GGA-PBEsol predicts that AgCa2Ni4Sn3 in P-4m2 (remark: without LO-TO splitting) has a highest phonon wavenumber at q = 0 (without LO–TO splitting) of 245 1/cm.

TPSS gives N4Ru3Zr in Cmmm (P = 12 GPa) a density of states within about 0.2 eV of the Fermi energy of 0.866 states/eV per atom.

GGA-PBEsol predicts that MgRu2CoC in P4/mmm has a C33 of 412.1 GPa, a C44 of 114.5 GPa, a Hill-averaged Poisson ratio of 0.261, a polycrystalline longitudinal sound velocity of 7.115 km s⁻¹, a polycrystalline shear wave velocity of 4.047 km s⁻¹ and a θD^el of 584.4 K.

r²SCAN gives NiPd3Sb6Sn2 in R-3 (+1.5% equibiaxial strain in (10-10)) a lattice parameter c of 11.33 Å, a density of 8.143 g/cc, a ⟨dNN⟩ of 2.635 Å, a shortest center-to-vertex distance in the Sn coordination polyhedron of 2.665 Å, a longest Sn–neighbour distance in the first coordination sphere of 2.891 Å and a strain along the (10-10) plane normal of -1.905 %.

DFT-LDA gives Mo3PtS7Te in Pm a density of states within about 0.4 eV of the Fermi energy of 0.157 states/eV per atom.

DFT-LDA gives BaO6Sb4 in P4/mmm a density of states within about 0.4 eV of the Fermi energy of 0.135 states/eV per atom.

DFT-LDA gives TiV3Sn2Ge2 in P3m1 a calculated bandgap of 0.00 eV.

rVV10 gives In2O4Sr3Te2 in R-3m a density of states within about 0.4 eV of the Fermi energy of 0.255 states/eV per atom.

OFR2 predicts that CrCu5P in P4/mmm (remark: not the ground state) has a total magnetic moment per atom of 0.60 μB per atom.

GGA-PBEsol gives MgS2Se2Zn3 in Cmm2 a formation energy per atom of -0.86 eV/atom.

GGA-PBEsol gives CrN4NbTi2 in R3m a formation energy per atom of -1.42 eV/atom.

MGGAC predicts that As2Li3Lu in P-3m1 has a mh* (harmonic average over directions) of 0.322 m₀.

r²SCAN gives Hf4Pt4Zn3Cd in P-1 a longest Zn–neighbour distance in the first coordination sphere of 3.269 Å.

MACE-MPA-0 (machine-learned potential) gives Co4Sc2TiZr in P4/mmm a lowest Γ-point phonon frequency excluding acoustic modes (imaginary reported as negative) of 107.7 1/cm.

HSE predicts that Lu3CP in Cmcm has a cell volume per atom of 19.4 A^3/atom.

r²SCAN predicts that AgAlGa4Se8 in P-42m has an electron effective mass m* of 0.17 m₀.

M08-SO gives AsGaInP in Pmm2 (+0.8% equibiaxial strain in (001)) a calculated min. direct gap of 2.648 eV.

GGA-PBEsol gives NbWMo in C2/m (at 8 GPa) (remark: doubtful: the average over energy may be far from the value at the Fermi level itself, and can even change the other way) a density of states within about 0.2 eV of the Fermi energy of 0.473 states/eV per atom.

PET-OMAD-S (machine-learned potential) gives Ta2Nb4As3Bi3 in Cm a cell volume per atom of 19.8 A^3/atom.

GGA-PBEsol predicts that Al2As3Ga2N in Cm has a cell volume per atom of 19.0 A^3/atom.

PET-OMAD-S (machine-learned potential) predicts that Ti5In11 in P4mm has a Hill shear modulus of 37.91 GPa, a polycrystalline Young's modulus (Hill) of 99.24 GPa, a C11 of 128.7 GPa, a C12 of 67.79 GPa, a C13 of 65.59 GPa and a C33 of 123.5 GPa.

HSE gives scheelite-type GeHfO4 a calculated bandgap of 6.18 eV.

r²SCAN predicts that Ba4Pd4Li3CuZn4 in R3m has a density of 5.701 g/cc, a ⟨dNN⟩ of 2.717 Å, a cell parameter a of 8.939 Å, a lattice parameter c of 16.68 Å and a ⟨dNN⟩ (Cu site, 6-fold coordination) of 2.641 Å.

HSE predicts that Ag2Au9Co in C2/m has a total magnetic moment per atom of 0.17 μB per atom.